Simulation summary

CoGeTi in No. 186 by HSE06 => average DOS within approximately ±0.2 eV of the Fermi level 0.604 states/eV per atom, polycrystalline shear modulus in the Voigt-Reuss-Hill approximation 71.64 GPa, Hill-averaged Young's modulus 189.2 GPa, VRH Poisson's ratio 0.321, longitudinal wave speed c$_L$ in a polycrystal 6.102 km/s, shear sound speed (polycrystalline) 3.135 km/s
C$_2$GeNb in No. 156, in the NbSiC$_2$ lattice by WC => average DOS within approximately ±0.4 eV of the Fermi level 0.331 states/eV per atom
Hf2V3Rh in R-3m by r²SCAN+D3(BJ)-ATM => formation energy from the elements -0.37 eV per atom
CdHg$_2$Se$_6$Zn$_3$ in No. 25 by SCAN+rVV10 => median optical transition energy 4.356 eV
Ge$_3$PtSr in No. 107 by PET-OMat-S (machine-learned potential) => formation energy from the elements -0.63 eV per atom
C$_4$H$_8$N$_2$O$_2$Se in No. 2, uniaxial strain ∥ [010]: +1.5% by r²SCAN+D3(BJ) (remark: doubtful) => hole conductivity effective mass (directional harmonic mean) 3.893 m₀
Al$_2$LaLuO$_6$ in No. 44 by r²SCAN+rVV10 => average electron effective mass 0.81 m₀
Cr$_{10}$ReW in No. 2, (001) biaxial strain, ε = +2% by HSEsol => calculated bandgap 0.00 eV